Relaxed structures from a DFT study of Al on Zn's site at the threading screw (c-type) dislocation in ZnO (P63mc)

They can include metastable forms and reference structures, such as a clean host or a free molecule. Learned potentials proposed many of the starting structures, and made any amorphous part.

Carriers that the clean core traps (336 O and 336 Zn atoms, charge -2), relaxed in r2SCAN:
672
Lattice="17.7143 -19.567 2.6031 20.9673 19.567 -2.603 0 0 10.4225" pbc="T T T"
O 27.647 12.122 -1.485
O 18.046 12.106 -1.395
O 16.454 14.872 -1.389
O 21.232 12.128 -1.261
O 24.445 12.129 -1.292
O 19.616 14.961 -1.157
Zn 14.753 10.241 -1.062
O 22.836 14.952 -1.098
Zn 16.394 7.481 -0.852
Zn 27.699 10.241 -0.908
Zn 16.376 12.987 -0.855
Zn 26.091 7.433 -0.773
Zn 18.003 10.238 -0.788
O 21.216 17.765 -0.834
Zn 19.612 7.439 -0.664
Zn 21.228 10.247 -0.672
Zn 24.466 10.245 -0.711
Zn 26.088 13.043 -0.7
Zn 17.993 4.653 -0.577
Zn 22.855 7.443 -0.638
Zn 22.844 13.046 -0.591
Zn 19.604 13.056 -0.644
Zn 24.496 4.639 -0.532
Zn 21.238 4.654 -0.475
Zn 17.961 15.85 -0.55
Zn 21.215 15.839 -0.401
Zn 19.63 1.88 -0.231
Zn 22.878 1.874 -0.22
O 5.12 4.651 -0.106
O 32.284 1.886 0.008
Zn 24.446 -0.892 0.131
Zn 1.861 0.901 0.098
Zn 5.106 0.891 0.099
Zn 37.283 0.896 0.137
O 8.298 4.772 0.091
Zn 14.6 -0.886 0.187
Zn 8.307 0.847 0.193
Zn 33.94 0.888 0.246
O 9.764 2.125 0.174
O 34.025 4.656 0.227
Zn 27.647 -0.846 0.251
O 9.989 7.457 0.424
Zn 16.347 -3.66 0.524
Zn 6.722 3.664 0.505
O 11.454 -4.643 0.62
Zn 26.057 -3.662 0.557
O 11.645 4.646 0.607
O 11.595 10.258 0.57
O 30.979 -4.647 0.691
O 30.802 4.649 0.706
Zn 30.873 -1.535 0.817
Zn 11.537 1.535 0.753
O 13.213 7.466 0.79
Zn 13.13 -3.585 0.861
Zn 32.476 3.586 0.936
Zn 9.826 3.919 0.929
Zn 8.278 6.576 0.862
O 29.239 7.449 0.921
O 14.809 10.275 0.919
Zn 27.606 -6.573 0.95
Zn 29.159 -3.919 1.002
O 8.276 -4.614 1.093
O 32.781 -1.992 1.147
O 13.445 1.993 1.081
O 14.835 4.696 1.14
O 16.427 7.47 1.127
O 27.63 10.245 1.07
O 16.399 13.108 1.12
Zn 11.565 -6.495 1.247
O 9.953 -1.715 1.202
O 27.623 4.617 1.169
Zn 11.538 6.524 1.222
O 26.028 7.439 1.204
O 18.02 10.282 1.189
Zn 30.867 -6.518 1.326
O 29.295 1.719 1.272
O 19.614 7.439 1.314
O 22.826 7.443 1.343
O 21.22 10.27 1.307
O 24.427 10.271 1.267
O 19.614 13.104 1.334
O 26.034 13.09 1.282
Zn 9.95 -9.321 1.387
O 5.095 -4.616 1.408
O 17.996 4.611 1.404
Zn 30.917 6.493 1.354
Zn 13.138 9.338 1.389
O 22.822 13.087 1.387
O 17.989 15.925 1.428
Zn 9.97 -3.69 1.51
O 21.217 4.618 1.506
O 24.44 4.617 1.451
Zn 29.302 9.313 1.543
Zn 8.347 -6.511 1.618
O 6.706 -1.81 1.582
O 26.05 1.812 1.633
Zn 29.317 3.693 1.587
Zn 14.734 12.14 1.551
O 21.208 15.895 1.577
Zn 32.482 -3.82 1.732
O 3.489 -1.808 1.744
O 35.694 -1.766 1.715
O 16.357 1.769 1.665
Zn 13.147 3.825 1.657
Zn 27.694 6.509 1.713
Zn 14.754 6.586 1.658
Zn 16.365 9.35 1.707
O 19.595 1.806 1.751
O 22.835 1.809 1.762
Zn 26.062 9.309 1.808
Zn 17.969 12.144 1.837
Zn 27.663 12.082 1.754
Zn 16.308 14.965 1.803
Zn 17.973 6.519 1.907
Zn 19.594 9.323 1.895
Zn 22.832 9.324 1.933
Zn 24.448 12.123 1.939
Zn 6.754 -3.74 2.007
Zn 16.336 3.722 1.997
Zn 21.215 6.524 2.013
Zn 24.456 6.521 1.958
Zn 21.203 12.127 1.969
O 17.93 -0.994 2.087
O 21.204 -0.981 2.081
O 24.467 -0.985 2.12
O 1.861 0.983 2.081
O 5.126 0.985 2.087
O 37.271 0.999 2.122
Zn 26.095 3.741 2.064
Zn 19.562 14.934 2.076
Zn 22.821 14.913 2.131
Zn 3.5 -3.734 2.175
O 14.567 -1.05 2.221
O 8.351 1.014 2.194
Zn 19.587 3.733 2.182
Zn 22.839 3.733 2.197
O 27.69 -1.011 2.251
Zn 33.973 -0.955 2.347
Zn 8.264 -0.926 2.275
Zn 11.07 -0.646 2.254
Zn 30.413 0.647 2.32
Zn 27.606 0.93 2.334
Zn 14.635 0.958 2.287
O 33.909 1.053 2.279
O 19.578 -14.916 2.441
O 19.579 -3.754 2.37
O 22.832 -3.753 2.393
Zn 5.118 -0.957 2.443
Zn 21.18 17.696 2.387
O 16.311 -14.918 2.532
O 16.326 -3.755 2.502
O 26.083 -3.754 2.548
Zn 1.875 -0.948 2.492
Zn 37.306 -0.942 2.492
Zn 17.964 0.946 2.457
Zn 21.213 0.95 2.492
Zn 24.457 0.956 2.477
O 6.747 3.756 2.495
O 17.958 -12.133 2.635
O 21.205 -12.122 2.606
O 19.585 -9.327 2.643
O 17.966 -6.53 2.614
O 21.204 -6.529 2.56
O 24.421 -12.082 2.727
O 22.817 -9.309 2.678
O 24.453 -6.535 2.662
O 11.545 1.121 2.699
O 14.716 -12.115 2.821
O 16.351 -9.339 2.759
O 14.726 -6.572 2.819
O 13.08 -3.799 2.849
Zn 19.571 -1.829 2.802
Zn 22.827 -1.827 2.824
O 30.88 -1.121 2.763
Zn 3.492 1.826 2.807
O 8.346 6.566 2.838
O 26.069 -9.337 2.868
O 27.676 -6.561 2.927
Zn 16.296 -1.806 2.854
Zn 6.715 1.824 2.916
Zn 35.641 1.808 2.903
O 9.948 3.849 2.881
O 32.429 3.802 2.924
Zn 17.961 -15.885 3.014
Zn 21.199 -15.89 2.996
O 13.102 -9.319 3.022
O 29.28 -3.847 2.954
Zn 26.05 -1.821 2.963
O 9.988 9.317 3.023
O 11.468 -12.113 3.13
Zn 17.976 -4.622 3.124
Zn 21.201 -4.624 3.068
Zn 5.096 4.63 3.115
Zn 14.726 -15.904 3.181
Zn 19.59 -13.088 3.187
Zn 22.806 -13.087 3.235
Zn 19.595 -7.445 3.233
O 11.491 -6.508 3.227
Zn 24.428 -4.626 3.155
Zn 9.819 1.916 3.221
O 11.6 6.495 3.205
Zn 16.362 -13.092 3.29
Zn 17.99 -10.279 3.305
Zn 21.2 -10.265 3.27
Zn 22.807 -7.429 3.263
O 30.925 -6.493 3.31
Zn 14.777 -4.673 3.32
Zn 29.153 -1.913 3.284
O 30.847 6.511 3.335
Zn 24.398 -10.235 3.393
O 9.882 -9.311 3.365
Zn 16.393 -7.461 3.354
Zn 13.195 -1.935 3.409
Zn 8.252 4.679 3.395
Zn 34.128 4.669 3.394
O 13.206 9.292 3.368
Zn 13.142 -13.076 3.537
Zn 14.768 -10.261 3.49
Zn 26.008 -7.459 3.451
Zn 27.581 -4.671 3.467
O 9.765 -3.839 3.48
Zn 32.541 1.935 3.475
O 29.245 9.316 3.523
O 14.816 12.11 3.528
Zn 27.641 -10.241 3.648
Zn 13.166 -7.45 3.65
O 8.248 -6.548 3.598
O 13.143 3.586 3.626
O 29.119 3.841 3.557
O 14.79 6.459 3.632
Zn 9.924 7.447 3.642
O 32.473 -3.582 3.701
O 27.606 6.553 3.694
O 16.41 9.287 3.684
O 27.629 12.11 3.733
Zn 11.552 -10.265 3.799
Zn 29.247 -7.43 3.757
Zn 11.544 -4.621 3.819
O 26.02 9.325 3.786
Zn 11.539 10.26 3.805
O 18.022 12.116 3.812
O 16.432 14.947 3.776
Zn 30.806 -4.629 3.942
Zn 11.476 4.638 3.86
Zn 30.897 4.618 3.906
O 18.003 6.465 3.885
O 24.423 6.48 3.94
O 19.62 9.293 3.872
O 22.827 9.306 3.912
O 21.225 12.127 3.949
O 24.436 12.144 3.918
Zn 9.949 -7.455 4.015
O 6.674 -3.649 3.997
O 11.345 -1.38 3.969
O 30.694 1.375 4.037
O 16.376 3.646 3.975
O 21.217 6.482 3.991
Zn 13.122 7.44 4.038
O 26.026 3.651 4.054
Zn 29.306 7.447 4.136
O 19.613 14.949 4.06
O 22.837 14.956 4.112
O 3.459 -3.674 4.155
O 19.595 3.676 4.16
O 22.813 3.675 4.177
Zn 14.749 10.246 4.15
Zn 9.554 -2.141 4.348
O 8.173 -0.792 4.257
O 33.95 -0.833 4.346
O 14.62 0.84 4.286
O 27.523 0.792 4.317
Zn 12.778 1.725 4.344
Zn 14.69 4.609 4.332
Zn 27.686 10.23 4.312
Zn 16.359 13.056 4.32
Zn 8.27 -4.762 4.375
Zn 32.109 -1.719 4.413
O 5.052 -0.878 4.423
O 17.942 0.89 4.434
Zn 28.903 2.138 4.415
Zn 16.35 7.434 4.355
Zn 26.044 7.479 4.446
Zn 17.977 10.242 4.412
O 21.221 17.76 4.37
O 1.84 -0.89 4.471
O 37.274 -0.884 4.469
O 21.19 0.892 4.47
O 24.402 0.876 4.456
Zn 27.62 4.758 4.452
Zn 19.585 7.439 4.542
Zn 21.211 10.246 4.538
Zn 24.445 10.265 4.502
Zn 26.08 13.055 4.513
Zn 5.097 -4.654 4.633
Zn 17.941 4.639 4.636
Zn 22.828 7.45 4.575
Zn 19.592 13.044 4.565
Zn 22.833 13.051 4.62
Zn 21.201 4.656 4.735
Zn 24.443 4.653 4.679
Zn 17.959 15.828 4.672
O 16.356 -1.875 4.842
O 19.602 -1.874 4.784
O 22.865 -1.877 4.806
Zn 35.581 -1.847 4.846
O 3.518 1.874 4.789
Zn 16.246 1.855 4.796
Zn 21.214 15.836 4.804
Zn 6.671 -1.871 4.903
O 26.16 -1.866 4.948
O 6.814 1.863 4.9
O 35.692 1.883 4.892
O 17.956 -15.808 4.994
O 21.21 -15.816 4.977
O 21.226 -4.648 5.048
Zn 3.46 -1.879 4.98
Zn 19.558 1.876 4.972
Zn 22.805 1.878 4.999
Zn 26.016 1.87 4.953
O 17.971 -4.648 5.104
O 24.494 -4.647 5.139
O 5.15 4.642 5.098
O 14.704 -15.81 5.16
O 19.596 -13.036 5.165
O 22.833 -13.03 5.216
O 21.218 -10.236 5.249
O 19.6 -7.443 5.212
O 22.847 -7.431 5.242
O 29.488 -1.886 5.217
O 10.143 1.881 5.153
O 16.346 -13.035 5.269
O 17.986 -10.257 5.283
O 16.384 -7.482 5.331
O 14.793 -4.769 5.3
Zn 17.985 -0.888 5.309
Zn 21.229 -0.899 5.309
Zn 24.489 -0.894 5.348
Zn 1.886 0.9 5.309
Zn 5.147 0.892 5.315
Zn 37.326 0.894 5.343
Zn 17.95 -17.733 5.423
O 24.451 -10.225 5.369
O 26.09 -7.451 5.428
O 27.747 -4.657 5.438
O 13.326 -2.121 5.383
Zn 14.784 -0.843 5.403
Zn 8.49 0.885 5.398
O 8.407 4.65 5.365
O 34.135 4.782 5.375
O 13.11 -12.995 5.513
O 14.733 -10.229 5.469
Zn 27.833 -0.888 5.457
Zn 34.124 0.85 5.463
O 32.669 2.134 5.451
O 13.102 -7.452 5.633
Zn 19.605 -3.675 5.604
Zn 22.844 -3.68 5.621
O 10.003 7.445 5.622
Zn 19.589 -14.941 5.673
O 29.337 -7.458 5.737
Zn 16.369 -3.661 5.714
Zn 6.742 3.66 5.735
Zn 16.359 -14.946 5.77
Zn 21.202 -12.118 5.838
O 11.495 -10.251 5.78
Zn 17.998 -6.478 5.84
Zn 21.214 -6.477 5.795
O 11.446 -4.64 5.816
Zn 26.079 -3.662 5.789
O 11.634 4.642 5.833
O 11.597 10.246 5.784
Zn 17.991 -12.138 5.868
Zn 19.601 -9.3 5.876
Zn 22.81 -9.284 5.916
Zn 24.443 -6.473 5.898
O 30.971 -4.651 5.916
O 30.792 4.654 5.904
Zn 14.781 -12.113 6.041
Zn 24.397 -12.097 5.974
Zn 16.403 -9.331 5.994
O 9.878 -7.456 5.998
Zn 11.553 -1.533 5.963
Zn 30.899 1.539 6.031
O 13.202 7.441 6.014
Zn 26.038 -9.305 6.099
Zn 14.813 -6.573 6.07
Zn 27.664 -6.492 6.145
Zn 13.265 -3.915 6.138
Zn 29.296 -3.586 6.146
Zn 9.959 3.584 6.073
Zn 8.332 6.492 6.056
O 29.231 7.479 6.119
O 14.809 10.248 6.128
Zn 32.612 3.924 6.216
Zn 13.165 -9.323 6.251
O 9.645 -1.989 6.292
O 14.813 4.613 6.305
O 16.411 7.437 6.331
O 27.644 10.289 6.291
O 16.45 13.013 6.3
Zn 11.559 -12.129 6.372
Zn 11.554 -6.518 6.43
O 8.255 -4.69 6.35
O 13.137 1.716 6.414
O 28.991 1.997 6.359
O 27.604 4.702 6.427
O 26.017 7.477 6.424
O 18.03 10.235 6.39
O 32.476 -1.717 6.482
Zn 11.523 6.494 6.459
Zn 30.904 6.525 6.54
O 19.619 7.426 6.522
O 21.228 10.264 6.518
O 24.431 10.286 6.48
O 19.631 13.086 6.546
O 26.053 13.107 6.492
Zn 9.953 -9.328 6.594
Zn 30.855 -6.495 6.564
O 5.092 -4.603 6.614
O 17.996 4.613 6.62
O 22.83 7.442 6.555
Zn 13.138 9.316 6.597
O 22.837 13.09 6.599
Zn 13.119 3.691 6.722
O 21.224 4.614 6.716
O 24.444 4.613 6.659
Zn 14.752 12.117 6.742
O 18.03 15.917 6.661
Zn 32.454 -3.691 6.797
O 35.72 -1.81 6.843
O 16.384 1.811 6.794
Zn 14.742 6.509 6.83
Zn 29.31 9.339 6.756
O 21.242 15.894 6.784
Zn 8.336 -6.579 6.867
Zn 9.944 -3.82 6.867
O 6.733 -1.765 6.876
O 26.079 1.77 6.927
Zn 29.29 3.825 6.945
Zn 16.364 9.317 6.908
O 3.494 -1.802 6.962
O 19.602 1.809 6.955
O 22.843 1.804 6.98
Zn 27.685 6.586 6.962
Zn 26.073 9.349 7.027
Zn 18.011 12.082 7.049
Zn 17.973 6.521 7.115
Zn 19.61 9.305 7.106
Zn 22.844 9.323 7.144
Zn 16.438 14.807 7.059
Zn 6.753 -3.718 7.207
Zn 16.336 3.741 7.219
Zn 21.222 6.518 7.225
Zn 24.461 6.519 7.171
Zn 21.227 12.119 7.182
Zn 24.469 12.138 7.151
O 17.966 -0.983 7.298
O 21.231 -0.981 7.292
O 24.502 -0.997 7.332
O 1.884 0.983 7.293
O 5.158 0.997 7.299
O 37.304 0.988 7.331
Zn 26.098 3.721 7.265
Zn 19.613 14.914 7.285
Zn 22.855 14.915 7.343
O 17.971 -17.686 7.406
Zn 3.501 -3.729 7.392
O 14.74 -1.012 7.404
O 8.523 1.053 7.432
Zn 19.592 3.734 7.387
Zn 22.846 3.73 7.414
O 27.864 -1.051 7.489
Zn 8.456 -0.956 7.498
Zn 34.166 -0.927 7.545
Zn 31.361 -0.644 7.533
Zn 12.021 0.646 7.466
Zn 14.827 0.927 7.487
O 34.081 1.013 7.463
O 22.85 -3.758 7.601
O 19.599 -3.75 7.584
Zn 27.799 0.958 7.558
Zn 21.252 17.69 7.606
O 19.6 -14.917 7.653
O 16.345 -3.753 7.705
Zn 37.313 -0.954 7.688
Zn 1.875 -0.948 7.703
Zn 5.125 -0.943 7.668
Zn 24.467 0.944 7.703
Zn 17.973 0.958 7.654
Zn 21.217 0.95 7.703
O 6.762 3.755 7.714
O 16.342 -14.911 7.75
O 17.977 -12.129 7.847
O 21.224 -12.128 7.818
O 17.98 -6.53 7.821
O 21.217 -6.534 7.773
O 26.102 -3.756 7.768
O 24.463 -12.127 7.949
O 19.598 -9.329 7.855
O 22.836 -9.324 7.893
O 24.462 -6.534 7.876
O 11.546 -1.119 7.91
O 14.757 -12.069 8.02
O 16.371 -9.324 7.971
O 14.748 -6.56 8.047
Zn 19.601 -1.825 8.018
Zn 22.855 -1.833 8.031
O 30.891 1.123 7.976
Zn 3.517 1.831 8.014
O 8.36 6.57 8.032
O 26.077 -9.344 8.076
O 27.695 -6.574 8.12
O 13.143 -3.845 8.091
O 29.343 -3.801 8.134
Zn 16.377 -1.821 8.127
Zn 26.132 -1.807 8.113
Zn 6.793 1.807 8.066
O 10.009 3.799 8.061
Zn 17.983 -15.886 8.227
Zn 21.221 -15.89 8.206
O 13.108 -9.306 8.231
Zn 35.721 1.825 8.175
O 32.49 3.85 8.167
O 9.982 9.313 8.235
Zn 17.997 -4.625 8.325
Zn 21.22 -4.628 8.279
Zn 5.111 4.62 8.337
Zn 14.746 -15.901 8.373
Zn 19.605 -13.088 8.399
O 11.482 -12.096 8.355
Zn 19.607 -7.447 8.444
O 11.491 -6.488 8.413
Zn 24.447 -4.623 8.377
Zn 13.272 -1.913 8.432
O 11.597 6.506 8.44
Zn 16.377 -13.083 8.496
Zn 22.823 -13.096 8.45
Zn 18.002 -10.277 8.52
Zn 21.212 -10.27 8.482
Zn 22.821 -7.44 8.473
O 30.925 -6.511 8.545
Zn 32.618 1.916 8.498
Zn 8.312 4.671 8.533
O 30.845 6.499 8.523
Zn 24.419 -10.266 8.597
O 9.886 -9.281 8.576
Zn 16.415 -7.456 8.581
Zn 26.025 -7.46 8.648
Zn 14.84 -4.674 8.606
Zn 27.644 -4.67 8.604
Zn 9.893 1.935 8.621
O 13.206 9.305 8.578
Zn 14.785 -10.227 8.707
Zn 29.23 -1.935 8.686
O 13.324 3.839 8.693
Zn 34.189 4.676 8.679
O 29.25 9.3 8.735
O 14.827 12.102 8.725
Zn 13.196 -12.989 8.767
O 8.301 -6.453 8.842
O 32.654 -3.842 8.768
O 9.947 -3.581 8.836
O 14.841 6.547 8.812
Zn 27.643 -10.259 8.856
Zn 13.168 -7.436 8.851
O 29.298 3.587 8.913
O 27.658 6.464 8.936
Zn 9.921 7.444 8.863
O 16.43 9.319 8.888
Zn 11.554 -10.239 9.013
Zn 29.247 -7.443 8.977
Zn 11.544 4.619 9.031
O 26.044 9.296 9.003
Zn 11.534 10.249 9.013
Zn 11.615 -4.632 9.07
Zn 30.876 -4.619 9.115
O 18.024 6.476 9.098
O 24.446 6.469 9.149
O 19.637 9.289 9.086
O 22.84 9.3 9.123
Zn 9.969 -7.43 9.248
O 6.714 -3.641 9.186
O 31.079 -1.377 9.247
O 11.744 1.381 9.181
O 16.415 3.65 9.209
O 26.068 3.646 9.243
Zn 30.965 4.635 9.155
O 21.238 6.479 9.203
Zn 13.139 7.45 9.229
O 3.494 -3.672 9.371
O 19.631 3.675 9.367
O 22.85 3.674 9.392
Zn 29.323 7.435 9.368
Zn 8.4 -4.603 9.542
O 8.471 -0.836 9.498
O 34.248 -0.791 9.527
O 14.916 0.793 9.469
Zn 6.739 -7.424 9.564
Zn 32.87 -2.139 9.626
Zn 10.313 -1.721 9.556
O 5.148 -0.886 9.645
O 27.82 0.837 9.557
O 18.038 0.879 9.634
Zn 29.661 1.723 9.624
Zn 13.535 2.14 9.56
Zn 27.749 4.608 9.619
Zn 14.818 4.761 9.588
O 1.899 -0.89 9.682
O 37.369 -0.875 9.668
O 21.25 0.892 9.682
O 24.498 0.886 9.68
Zn 5.149 -4.634 9.847
Zn 6.844 -1.851 10.008
O 19.572 -1.873 10
O 22.834 -1.878 10.013
O 3.488 1.877 9.996
O 16.276 -1.862 10.111
O 26.079 -1.88 10.102
O 6.734 1.879 10.054
Zn 16.418 1.872 10.114
Zn 26.19 1.852 10.058
O 17.969 -15.811 10.208
O 21.221 -15.811 10.186
Zn 3.532 -1.872 10.183
Zn 35.756 -1.869 10.165
O 35.612 1.868 10.16
O 17.94 -4.642 10.308
O 21.204 -4.648 10.259
O 14.72 -15.809 10.363
O 19.592 -13.031 10.378
O 22.83 -13.04 10.429
O 19.58 -7.438 10.423
O 24.462 -4.653 10.357
O 12.945 -1.881 10.364
O 16.347 -13.026 10.478
O 17.969 -10.239 10.498
O 21.207 -10.238 10.46
O 22.827 -7.437 10.451
Zn 17.943 -0.891 10.526
Zn 21.204 -0.899 10.52
Zn 17.976 -17.737 10.639
O 24.435 -10.242 10.573
O 26.046 -7.494 10.626
O 16.341 -7.438 10.557
O 27.635 -4.777 10.584
O 14.682 -4.649 10.576
O 13.127 -13 10.743
O 14.728 -10.22 10.685
O 29.101 -2.129 10.661
O 13.085 -7.444 10.831
Zn 19.583 -3.676 10.813
Zn 22.821 -3.679 10.834
Zn 19.6 -14.937 10.884
Zn 16.375 -14.936 10.971
Zn 21.204 -12.12 11.049
O 11.492 -10.248 10.991
O 29.32 -7.461 10.961
Zn 21.2 -6.477 11.004
Zn 17.99 -12.124 11.078
Zn 19.594 -9.296 11.087
Zn 22.804 -9.29 11.122
Zn 17.982 -6.47 11.058
Zn 24.426 -6.481 11.102
Zn 24.403 -12.116 11.172
Zn 16.387 -9.297 11.207
O 9.887 -7.446 11.224
Zn 14.794 -12.098 11.267
Zn 26.017 -9.337 11.31
Zn 14.756 -6.491 11.267
Zn 13.159 -9.306 11.464
Zn 11.556 -12.128 11.572
O 17.94 -17.688 12.621
